When Rb2LiZrOF5 [I4mm, no. 107] is calculated with optPBE-vdW, the theoretical lowest direct band-gap energy E_dir is 4.924 eV.
When AuBrCl [P2_1/m, no. 11] is calculated with rVV10, the bulk elastic modulus is 22 GPa.
When ordered GaP0.5As0.5 [P2_1/m, no. 11] is calculated with DFT (PBEsol), the formation energy is -0.21 eV atom⁻¹.
We ran DFT (PBEsol) on ScMoN3 [Ama2, no. 40] (ε_biax = +3% in the (100) plane) and found that its theoretical E_gap is 0.76 eV.